Crystal; Symmetry; Method; Remark; Mean electron mass [m_e]
BeHg2Se3; Cmc21, orthorhombic; DFT (PBEsol); -; 0.04
half-Heusler ZrPdGe; -; r2SCAN meta-GGA; -; 0.71
Pb2ZrTiO6; Cm, monoclinic; MS1; doubtful; 0.57
MgZnGa4O8; R3m, rhombohedral; DFT (PBEsol); -; 0.24
Na2MoO2Te2; C2/c; DFT (PBEsol); -; 3.37
SnSiS4; I-4, tetragonal; optB88-vdW; doubtful: it relaxed to a cell whose proportions differ from the given one's by over 8%; 0.71
CuC2NH2I; P-1, triclinic; PBEsol+D3; doubtful; 1.84
MgCdZn3Se5; Imm2, orthorhombic; DFT (PBEsol); -; 0.10
Rb2SrPb2Se4; C2/m, monoclinic; DFT-LDA; -; 0.30
Cd2MgS2Te; I-4m2, tetragonal; DFT-LDA; -; 0.12
Cs2PoI6; I4/m, tetragonal; optB88-vdW; -; 0.28
NaLiZnTe2; P3m1, trigonal; DFT-LDA; -; 0.10